DFT results

1. the gas-phase reaction cyclo[C(CH3)(SiI3)CHCHCHCH] → MeCp + SiI3: a collision-limit estimate on PBE0-D3(BJ) with Lindemann falloff (remark: not checked against measurements) decadic logarithm of the maximum rate coefficient in s⁻¹ at 300 °C in 100 Pa of N$_{2}$ -1.9
2. gas-phase ligand exchange Al(CH3CH(CH3)O)(CH3)2 + SiH2Cl2 → Al(CH3CH(CH3)O)(CH3)Cl + SiH2ClCH3: transition-state theory with Eckart tunneling on ωB97M-V//ωB97X-D3(BJ) (remark: not checked against measurements) log10(k$_{∞}$/k$_{coll}$) at 100 °C -16.7, log10(k$_{∞}$/k$_{coll}$) at 200 °C -14.6, log10(k$_{∞}$/k$_{coll}$) at 300 °C -13.3, log10(k$_{∞}$/k$_{coll}$) at 400 °C -12.3
3. SiH3(NMe2) adsorbed on Si(111), with one Cl on each top Si atom, not dissociated, surface concentration 0.87E14 cm-2: HSE06-D3//r²SCAN+rVV10 (remark: not checked against measurements) adsorption energy (negative if bound) -0.38 eV
4. antipolar orthorhombic (Pbca) Hf0.5Zr0.5O2 with Sc on 6.25% of the cation sites and compensating vacancies on 1.56% of the O sites, stress-free, one quasi-random Hf15Zr15Sc2O63 cell: LDA (remark: not checked against measurements) E − E_Pca2_1 -12.8 meV per formula unit